Simulation summary

Q: What does r2SCAN give for La$_{2}$Zn$_{2}$AsSbO$_{2}$ [P4mm] (+0.8% biaxial strain in the (001) plane)?
A: The calculated E$_{g}$^dir is 0.402 eV.

Task: estimate the SevenNet-l3i5 (machine-learned potential) result for Rh$_{2}$AgIn$_{3}$ [P4/mmm].
Answer: formation energy from the elements -0.31 eV per atom

Q: What does SOGGA give for Ge$_{7}$C [Amm2] (-0.8% biaxial strain in the (001) plane)?
A: The N(E) within ~0.2 eV of E$_{F}$ is 0.132 states/eV per atom, the E$_{strained}$ − E$_{unstrained}$ is 1.094 meV atom⁻¹ and the average in-plane stress (tensile positive) is -1.092 GPa.

Q: What does PET-OMat-S (machine-learned potential) give for SrPtO$_{3}$ [Imma]?
A: The mean atomic volume is 12.9 Å³ per atom.

Q: What does MACE-MPA-0 (machine-learned potential) give for NbSi$_{2}$ [Cmcm] (+2.4% biaxial strain in the (001) plane)?
A: The lowest zone-centre optic mode frequency (negative when imaginary) is 58.48 cm-1.

Task: estimate the PBEsol result for ordered Mg$_{0.5}$Zn$_{0.5}$SnAs$_{2}$ [I$\bar{4}$] (+2% biaxial strain in the (100) plane).
Answer: mean atomic volume 26.7 Å³ per atom

Task: estimate the r2SCAN result for SrMn$_{2}$Bi$_{2}$ [P$\bar{3}$m1] (on the lattice of CaMn2Bi2).
Answer: N(E) within ~0.2 eV of E$_{F}$ 0.306 states/eV per atom, spin polarisation of the electronic states near the Fermi level -63.39 % and largest atomic spin magnetic moment 4.593 μ_B

Task: estimate the rVV10 result for InSbSeTe$_{2}$ [C2/m].
Answer: mean atomic volume 31.6 Å³ per atom